First-principles data

[Zn(H₂O)₆]²⁺ + C₆H₄O₂²⁻ = [Zn(C₆H₄O₂)(H₂O)₄] + 2 H₂O (aqueous), ligand, in any protonation state: catecholate by PBE0-D3(BJ)/SMD//B3LYP-D4 with no outer waters (remark: the same calculation in ωB97M-V/SMD missed its lab check; the method's mean absolute error on like measurements is 8.8 log units) => log10 of the stability constant at 25 °C 23.8
I4/mmm Pt2Si(112) under a thin melt-quenched SiO2 layer, layer of 40 atoms per nm², mean of 2 samples, 137 Å² surface cell by r2SCAN (remark: not checked against measurements; a learned potential made the layer) => fraction of reflected electrons with conserved in-plane wavevector 0.43, interband reflection probability of electrons 0.37
ferroelectric Pca2_1 ZrO₂(001) film sandwiched between Ag(111) electrodes under short-circuit conditions, 8 cation planes thick, fcc Ag strained to fit the film, abrupt single-domain model, polarization counted from cubic fluorite by HSE06 band edges on the r2SCAN+rVV10 line-up (remark: this method missed its lab check; the electrode is strained by up to 5.3%) => electron Schottky barrier height with polarization pointing away from the interface 2.40 eV, electron barrier height for polarization directed toward the interface 2.32 eV, φBp at the interface where P points from the electrode into the film 3.21 eV, hole Schottky barrier height with polarization pointing toward the interface 3.29 eV
free-standing (111) slab of polar orthorhombic (Pca21) HfO₂ with 3 cation layers, polar axis c, bare by r2SCAN+rVV10 (remark: not checked against measurements) => effective coordination number in cation layer 1, counted from the positively polarized surface 5.6, effective coordination number in cation layer 2, counted from the positively polarized surface 6.7, effective coordination number in cation layer 3, counted from the positively polarized surface 5.7
wet-etch step in which HF in water breaks the Si-C bond of the SiC or SiCO model cluster Si(OH)₃-CH₂SiH₃, no further explicit waters, etchant at 1 mol/L, associative path by r2SCAN-D4/SMD//B3LYP-D4 (remark: this method missed its lab check) => relative Gibbs energy of the pre-reactive complex (25 °C, separated reactants as zero) 0.4 kJ/mol, relative Gibbs energy of TS1 (Si-F bond forming and H transfer, 25 °C, separated reactants taken as zero) 92.6 kJ/mol, ΔG(separated reactants → intermediate adduct) at 25 °C 47.5 kJ/mol, Gibbs free energy of TS2 (Si–C bond cleavage with H transfer) relative to the separated reactants at 25 °C 138.9 kJ/mol, relative Gibbs energy of the post-reaction complex (25 °C, separated reactants as zero) -108.7 kJ/mol
clean Ru(0001) surface, reaction RuO4 → RuO4* (between the inhibitors) at a full inhibitor layer of butylphosphonic acid (bound by BuPO3H2 → PC4H10O3* + ½ H2; 5.7 per nm²), less one molecule per cell,, 1.57 nm² cell, gas at 10 Pa by transition-state theory on r2SCAN+rVV10 (remark: not checked against measurements; from a constrained structure, not a true saddle; other bonds change too; the adsorbed precursor is ionized, so this holds only at about one per cell; the reference layer relaxed to a lower form; the top may be a constrained point on the way into the layer; with estimated vibrations) => lg(A/s⁻¹) for the forward reaction of the adsorbed reactant, T = 250 °C 11.7, log10 k_fwd (k_fwd in s⁻¹, adsorbed reactant) at 250 °C 11.9
gaseous VOI3 by PBE0-D3(BJ) => V-O bond length (central atom to ligand) 1.539 Å, V-I bond length (central atom to ligand) 2.490 Å, intrinsic atomic orbital (IAO) charge of the central V atom 0.97 e, QTAIM charge on the central V 1.73 e
the aqueous conversion of [Zr(NO3)(OH)(H2O)5]²⁺ (dodecahedral, singlet, ligand bound by 2 O) to [Zr(NO3)(OH)(H2O)4]²⁺ (pentagonal bipyramidal, singlet, ligand bound by 2 O), balanced by liquid water; ligand, in any protonation state: nitrate by LC-ωPBE-D3(BJ)/SMD//B3LYP-D4 with no outer waters (remark: not checked against measurements) => standard free energy change ΔG° at 25 °C -4.8 kJ/mol
Mo(110) slab with a p(2×1) array of O adatoms in threefold-coordinated hollows (½ monolayer), surface Mo atom (bonded to H, O and 10 Mo; 1.1 Å below the adsorbate-free surface's top heavy atom) beside the adsorbed product of the step H2O → OH* + H* (H2O dissociates at a bond to H), coverage 0.89 per nm² by r2SCAN+rVV10 (remark: the product may have lower forms) => r(Mo-H) 1.85 Å, r(Mo-O) 2.04 Å, min. Mo-Mo bond distance 2.65 Å, largest bond length d(Mo–Mo) 3.21 Å
formation of WF₅ and SiH₃F from WF₆ and SiH₃ via gas-phase abstraction by ωB97X-D3(BJ) => first product's Hirshfeld charge on tungsten 0.94 e, distance between the newly bonded Si and F atoms in the second product 1.61 Å, Si–F Mayer bond order in the second product (new bond) 1.06, net charge on Si in the second product from Hirshfeld population analysis 0.43 e
5-layer stack of BN in Ab Bc Ca Ab Ca stacking, sites lettered from the bottom, anions in capitals by r2SCAN+rVV10 => lattice constant (fixed at the monolayer value) 2.498 Å, ΔV (top vacuum − bottom vacuum) 248.5 mV, out-of-plane polarization P_2D (positive upward) 2.200 pC/m
wurtzite CoO(0001) with 5.7 bridging OH per nm² (a model of cobalt's native oxide), reaction Ru(tmm)(CO)3 → C7H5O3Ru* + H* (by C-H scission, and then H2O leaves to the gas; Ru(tmm)(CO)3 = tricarbonyl(trimethylenemethane)ruthenium) at a full inhibitor layer of acetylacetone (enol) (bound by Hacac + OH* → C5H7O2* + H2O; 2.8 per nm²), 1.40 nm² cell by optB88-vdW//r2SCAN+rVV10 (remark: not checked against measurements; this method nearly closes the oxide's gap) => transition-state energy relative to the separated reactants 1.39 eV, surface reaction barrier starting from the adsorbed state 2.14 eV, ETS(inhibited) − ETS(uninhibited), each at its best site 1.19 eV, energy change of reaction from isolated reactants to adsorbed products 1.18 eV, reaction energy including product desorption, relative to the separated reactants 2.08 eV